Simulation summary

crystal  symmetry  system  theory  remark  result  measured
Fe₄Ni (100)  C2/m  t_film = 11.6 Å  DFT (PBE)  -  density of states within about 0.2 eV of the Fermi energy 0.985 states/eV per atom; spin polarization near the Fermi level -61.89 %; highest spin moment of any atom 2.849 Bohr magnetons  -
TaNb₂C₃ (001)  I4/mmm  t_film = 13.4 Å  DFT (PBEsol)  -  density of states within about 0.2 eV of the Fermi energy 0.311 states/eV per atom  -
AlCu (001)  Pmmn  t_film = 10.3 Å  r2SCAN meta-GGA  -  density of states within about 0.2 eV of the Fermi energy 0.326 states/eV per atom  -
1T-platinum(IV) selenide  -  sheet, 3 ML  DFT (PBE)  doubtful  density of states within about 0.2 eV of the Fermi energy 0.178 states/eV per atom  -
Li₅Al₄ (112̄0)  P3̄m1  t_film = 8.9 Å  DFT (PBE)  -  density of states within about 0.2 eV of the Fermi energy 0.338 states/eV per atom  -
B20 nickel monosilicide (001)  -  t_film = 4.5 Å  DFT (PBEsol)  -  density of states within about 0.2 eV of the Fermi energy 0.400 states/eV per atom  -
HfTaNbC₃  Imm2  -  DFT (PBEsol)  -  density of states within about 0.2 eV of the Fermi energy 0.294 states/eV per atom  -
L10 NiFe (110)  P4/mmm  t_film = 10.5 Å  WC  -  density of states within about 0.2 eV of the Fermi energy 0.876 states/eV per atom; highest spin moment of any atom 2.912 Bohr magnetons  -
tin antimonide  I4̄m2  -  DFT (PBEsol)  -  density of states within about 0.2 eV of the Fermi energy 0.513 states/eV per atom  -
PtNiSi2  Pmn21  (100) surface, 3.5 Å film  r²SCAN+rVV10  doubtful  density of states within about 0.2 eV of the Fermi energy 0.517 states/eV per atom  -
Hf₃TiNb₂N₆ (100)  C2/m  t_film = 20.0 Å  r2SCAN meta-GGA  -  density of states within about 0.2 eV of the Fermi energy 0.345 states/eV per atom  -
YFe2B2  I4/mmm  (100) surface, 5.4 Å film  DFT (PBE)  -  density of states within about 0.2 eV of the Fermi energy 0.626 states/eV per atom; spin polarization near the Fermi level -28.77 %; highest spin moment of any atom 1.735 Bohr magnetons  -
CoCuGeSi (010)  Pmn2₁  t_film = 16.9 Å  WC  -  density of states within about 0.2 eV of the Fermi energy 0.488 states/eV per atom  -
epsilon-Au₃In (100)  -  t_film = 9.4 Å  DFT (PBE)  -  density of states within about 0.2 eV of the Fermi energy 0.402 states/eV per atom  -
β-LiPb  Pm-3m  (110) surface, 12.6 Å film  r2SCAN meta-GGA  doubtful  density of states within about 0.2 eV of the Fermi energy 0.253 states/eV per atom  -
TaMo3N4  P-3m1  (10-10) surface, 9.9 Å film  WC  -  density of states within about 0.2 eV of the Fermi energy 0.489 states/eV per atom  -
Hf2TiCN2  I4/mmm  (001) surface, 20.6 Å film  DFT (PBE)  -  density of states within about 0.2 eV of the Fermi energy 0.281 states/eV per atom  -
rock-salt tantalum(IV) carbide (001)  Fm3̄m  t_film = 8.9 Å  DFT (PBE)  -  density of states within about 0.2 eV of the Fermi energy 0.303 states/eV per atom  -
distrontium copper trioxide (010)  Immm  t_film = 6.0 Å  DFT (PBE)  -  density of states within about 0.2 eV of the Fermi energy 0.374 states/eV per atom  -
NbVP₂ (010)  Imm2  t_film = 6.6 Å  DFT (PBE)  -  density of states within about 0.2 eV of the Fermi energy 0.654 states/eV per atom  -
Co₃NiSi₄ (001)  P2₁  t_film = 8.9 Å  r2SCAN meta-GGA  -  density of states within about 0.2 eV of the Fermi energy 0.477 states/eV per atom  -
PdSe2  Pa-3  (001) surface, 6.1 Å film  DFT-LDA  -  density of states within about 0.2 eV of the Fermi energy 0.248 states/eV per atom  -
TiAlN₂  P3m1  -  DFT (PBEsol)  -  density of states within about 0.2 eV of the Fermi energy 0.572 states/eV per atom; ⟨v_F⟩ 1.881 10⁵ m/s; Voigt–Reuss–Hill shear modulus 88.42 GPa; modulus of elasticity (Hill average) 231.2 GPa; C11 338.2 GPa; C12 140.3 GPa  Ti0.5Al0.5N (alloy): Young's modulus 450 GPa (film, sputtered coating, approximate value, residual stress -1.5 GPa)
SrPd2Ge2  I4/mmm  -  optB88-vdW  -  density of states within about 0.2 eV of the Fermi energy 0.552 states/eV per atom  -